La5ScO9 (R3) was studied in rSCAN, where its calculated bandgap equals 4.23 eV.
monoclinic W₂Se₃S (Cm) (+3% equibiaxial strain in (100)) was studied in LDA, where its calculated bandgap equals 0.61 eV.